| Crystal | System | Functional | E_def of the sheet [eV] |
|---|---|---|---|
| free-standing defect-free H-phase WSe₂ monolayer with one Li adatom, at 2% biaxial tensile strain | at the first-order saddle point of the penetration path | r2SCAN+rVV10 | 2.11 |